First-principles data

## Ge4Si3C (010) surface (space group No. 8), film 3.8 angstroms in thickness
SCAN results
ionisation energy: 5.14 eV

## MoTe2, W_Mo center in a sheet, 1 out of 12
HSE06 results
ionisation energy: 5.21 eV